Simulation summary

When ThTc2Ru2B4 (P4_2) (wavelength: 633, thickness: 10) is calculated with r2SCAN, the least plasma energy over polarisations is 1.76 eV, the reflectance at 633 nm is 51 %, the plasmonic quality −ε1/ε2 at 633 nm is 0.00, the lightness L* is 77, the redness a* is -1 and the yellowness b* is -1.

When NdSbTe (P4/nmm) (wavelength: 633, thickness: 10) is calculated with PBEsol, the least plasma energy over polarisations is 1.66 eV, the reflectance at 633 nm is 32 %, the plasmonic quality −ε1/ε2 at 633 nm is 0.00, the lightness L* is 68, the redness a* is -6 and the yellowness b* is -6.

We ran r2SCAN on SrNi5 (P6/mmm) (wavelength: 633, thickness: 10) and found that its least plasma energy over polarisations is 4.04 eV, its reflectance at 633 nm is 63 %, its plasmonic quality −ε1/ε2 at 633 nm is 0.40, its lightness L* is 82, its redness a* is 0.00 and its yellowness b* is 7.

When ScHf4N5 (I4/m) (wavelength: 633, thickness: 10) is calculated with r2SCAN, the least plasma energy over polarisations is 7.58 eV, the energy of the lowest plasmon is 3.11 eV, the width of the clear window above the lowest plasmon is 0.16 eV, the reflectance at 633 nm is 95 %, the plasmonic quality −ε1/ε2 at 633 nm is 9.29 and the lightness L* is 97.